Within HISS, a two-dimensional structure of WMoS3Se (remark: doubtful) is found to have an electron affinity (EA) of 4.19 eV.

Within DFT-PBEsol, neutral H at an interstitial site in MoRuIrO6 [#156] (supercell of 36 atoms) is found to have a DOS within ~0.4 eV of E_F of 0.301 states/eV per atom, an electron spin polarization in an energy window around E_F of -2.75 %, a net μ_spin per cell of 7.545 μ_B and a max. atomic spin moment m_s of 1.255 μ_B.

LaPd2ZnHg [F222] was studied in MACE-MPA-0 (machine-learned potential), where its Hill shear modulus equals 14.66 GPa, its Young's modulus (Voigt–Reuss–Hill average) equals 41.27 GPa, its energy relative to the composition-weighted average of LaPd2Zn2 and LaPd2Hg2 in their I4/mmm forms equals 19.07 meV atom⁻¹, its polycrystalline Poisson's ratio ν (Hill average) equals 0.407, its longitudinal wave speed c_L in a polycrystal equals 3.119 km/s and its isotropic aggregate V_S equals 1.234 km/s.

Si substituting for P (site 3 of 4) in Ga2Al5P4As3 [R3m] (1 in 16) was studied in DFT (r2SCAN), where its unit cell dimension a equals 3.933 angstrom, its c equals 67.66 angstrom, its average of the 4 shortest interatomic distances from the doping site equals 2.429 angstrom and its ΔV/V (per-atom volumes) equals 0.486 %.

The (001) surface of CuCo2As2O8 [P-1] (12.4 Å film) was studied in DFT-PBEsol, where its surface energy γ equals 0.32 J/m2.

Within hybrid DFT (HSE06), a sheet of AuSb2S2 [P21/m] (2 layers) is found to have a calculated E_gap of 0.00 eV.

ZrSe2Br2 [#2] was studied in rVV10 (remark: doubtful), where its electron band mass equals 1.70 m_0.

A thin film exposing the (010) face of NiAgSe3 (thickness ≈ 12 Å, indices referred to the ordered cell) was studied in DFT (LDA), where its calculated E_gap equals 0.00 eV.

The (110) surface of V5Mo [C2/m] (11.0 Å film) was studied in hybrid DFT (HSE06), where its DOS within ~0.2 eV of E_F equals 0.934 states/eV per atom.

Cu substituting for Ga in zinc-blende GaSb [F-43m] (1 in 16) was studied in AM05, where its calculated energy of the lowest unoccupied state relative to the highest occupied state equals 0.000 eV.

Within DFT (r2SCAN), a neutral Ge-on-Ti antisite in TiGe3O8 [P2/m] (48-atom cell) is found to have a mean outward relaxation of the nearest neighbours around the defect of -0.047 angstrom and a maximum atomic displacement in the host lattice of 0.049 angstrom.

Within r2SCAN+SOC, a neutral Ga antisite on the Pd site in HfRuPdGa [#119] (32-atom simulation cell, with respect to the elemental phases) (remark: doubtful: it includes the strain energy of another functional's geometry) is found to have a formation energy E_f of 1.83 eV.